First-principles data

Compound, Space group, Case, Theory, Maximum first-shell C–neighbour separation r_max [angstrom], ε_zz (z normal to the (001) plane) [%]
HfTa2NbC4, Cm, -2.25% biaxial strain in the (001) plane, r2SCAN meta-GGA, 2.289, 1.245
Hf4CN3, Cmmm, -1% biaxial strain in the (001) plane, DFT (PBE), 2.268, 0.635